Simulation summary

HSE06 gives the (110) surface of TiNbO4 (I41md) (4.7 Å film) a density of electronic states g(E) within roughly 0.2 eV on either side of the Fermi level of 0.197 states/eV per atom.
r²SCAN predicts that the (11-20) surface of BaSrCuGe (R3m) (8.6 Å film) has a density of electronic states g(E) within roughly 0.2 eV on either side of the Fermi level of 0.601 states/eV per atom.
PBEsol predicts that the (110) surface of Hf3Zr2CN4 (I4/mmm) (6.8 Å film) (remark: doubtful) has a density of electronic states g(E) within roughly 0.2 eV on either side of the Fermi level of 0.236 states/eV per atom.
HSE06 predicts that a (110)-oriented surface of tetragonal Y3ScIn4 intermetallic (P4/mmm) (7.7 Å film) has a density of electronic states g(E) within roughly 0.2 eV on either side of the Fermi level of 0.754 states/eV per atom.
HSE03 gives a (100)-oriented surface of tetragonal CGe2Mn2Zr2 (I4/mmm) (9.5 Å film) a density of electronic states g(E) within roughly 0.2 eV on either side of the Fermi level of 0.445 states/eV per atom, a spin polarisation near the Fermi level of -14.92 % and a largest atomic spin magnetic moment of 3.949 Bohr magnetons.
PBEsol gives a (10-10)-oriented surface of hexagonal HfPo (P6_3/mmc) (6.4 Å film) a density of electronic states g(E) within roughly 0.2 eV on either side of the Fermi level of 0.437 states/eV per atom.
vdW-DF3-opt2 predicts that a (010)-oriented surface of orthorhombic AgCuAu2Sn2 intermetallic (Cmme) (19.9 Å film) has a density of electronic states g(E) within roughly 0.2 eV on either side of the Fermi level of 0.384 states/eV per atom.
PBEsol predicts that the (0001) surface of Ta2W3Mo2 (R-3m) (12.9 Å film) has a density of electronic states g(E) within roughly 0.2 eV on either side of the Fermi level of 0.836 states/eV per atom.
r²SCAN gives hexagonal VNiGa intermetallic (P6_3/mmc) a density of electronic states g(E) within roughly 0.2 eV on either side of the Fermi level of 0.947 states/eV per atom.
SCAN+rVV10 gives the (10-10) surface of Ti6ZnAs2 (P-62m) (5.9 Å film) a density of electronic states g(E) within roughly 0.2 eV on either side of the Fermi level of 1.861 states/eV per atom.
r²SCAN gives the (100) surface of BaAg2Sn2 (I4/mmm) (7.2 Å film) a density of electronic states g(E) within roughly 0.2 eV on either side of the Fermi level of 0.573 states/eV per atom.
BEEF-vdW predicts that a (001)-oriented surface of tetragonal tungsten vanadium oxide WV2O6 (P4_2/mnm) (8.6 Å film) has a density of electronic states g(E) within roughly 0.2 eV on either side of the Fermi level of 0.490 states/eV per atom, a spin polarisation near the Fermi level of 94.78 % and a largest atomic spin magnetic moment of 1.648 Bohr magnetons.
r²SCAN predicts that a (100)-oriented surface of tetragonal CaGeIr2Si (I4mm) (8.2 Å film) has a density of electronic states g(E) within roughly 0.2 eV on either side of the Fermi level of 0.368 states/eV per atom.
LDA gives a (100) film of NiAl2 intermetallic (about 8 Å thick ({100} on the underlying tetragonal axes)) a density of electronic states g(E) within roughly 0.2 eV on either side of the Fermi level of 0.323 states/eV per atom.
HSE06 gives a (110)-oriented surface of cubic yttrium boride YB6 (Pm-3m) (11.5 Å film) a density of electronic states g(E) within roughly 0.2 eV on either side of the Fermi level of 0.126 states/eV per atom.
LDA predicts that a (001)-oriented surface of orthorhombic AuAg intermetallic (Pmma) (10.0 Å film) has a density of electronic states g(E) within roughly 0.2 eV on either side of the Fermi level of 0.297 states/eV per atom.
HSE06 predicts that a (110)-oriented surface of tetragonal Hf3TiPd2 intermetallic (P4mm) (9.1 Å film) has a density of electronic states g(E) within roughly 0.2 eV on either side of the Fermi level of 0.462 states/eV per atom.
vdW-DF3-opt1 predicts that a (001)-oriented surface of orthorhombic Ti3Rh intermetallic (Cmcm) (17.5 Å film) has a density of electronic states g(E) within roughly 0.2 eV on either side of the Fermi level of 1.157 states/eV per atom.
LDA+SOC predicts that tetragonal iron aluminum silicide Fe5Al4Si (P4/mmm) has a density of electronic states g(E) within roughly 0.2 eV on either side of the Fermi level of 1.081 states/eV per atom, a largest atomic spin magnetic moment of 0.694 Bohr magnetons and a largest magnitude of the atomic orbital moment μL of 0.039 Bohr magnetons.
r2SCAN+SOC predicts that rhombohedral Sr2AuAl intermetallic (R3m) has a density of electronic states g(E) within roughly 0.2 eV on either side of the Fermi level of 0.769 states/eV per atom.
rVV10 predicts that rhombohedral indium selenide In3Se4 (R-3m) has a density of electronic states g(E) within roughly 0.2 eV on either side of the Fermi level of 0.188 states/eV per atom.
PBEsol predicts that a (10-10)-oriented surface of hexagonal titanium platinum telluride Ti6PtTe2 (P-62m) (6.2 Å film) has a density of electronic states g(E) within roughly 0.2 eV on either side of the Fermi level of 1.652 states/eV per atom.
vdW-DF3-opt2 gives CuAl5 (P4/mmm) a density of electronic states g(E) within roughly 0.2 eV on either side of the Fermi level of 0.369 states/eV per atom.
PBEsol predicts that a (10-11)-oriented surface of hexagonal tantalum cobalt silicide TaCo6Si6 (P6/mmm) (10.9 Å film) has a density of electronic states g(E) within roughly 0.2 eV on either side of the Fermi level of 0.640 states/eV per atom.